Computed values

Formula & Symmetry & Functional & Remark & Result \\
\hline
orthorhombic Ir$_2$VTe$_2$ & #62 & r2SCAN+rVV10 & - & largest atomic moment 1.39 μB; magnetisation 0.00 T; size of the spin polarisation at Fermi level 0.00 %; lead of parallel spins over the best other order -22 meV per magnetic atom \\
triclinic ordered Cs$_{0.75}$K$_{0.25}$EuMo$_2$O$_8$ & #1 & HSE06 & the magnetic order is undecided & largest atomic moment 5.89 μB; magnetisation 0.16 T; lead of parallel spins over the best other order 0.0 meV per magnetic atom \\